DFT results

Calculations on a Zn atom (bonded to 4 O; 3.34 Å from the defect) at an O vacancy holding one H (charge +1; as H on metal; the missing O was bonded to 1 Ga and 2 Zn; nearest metals Ga at 1.7 Å, Zn at 1.8 Å, Zn at 2.4 Å, Zn at 3.3 Å and Zn at 3.4 Å) in amorphous InGaZnO4 of low density (5.53 g/cm³) with HSE06 on r2SCAN geometries (remark: such values missed their lab check; a learned potential made the glass) yield a ⁶⁷Zn quadrupolar coupling constant C_Q of -30.2 MHz.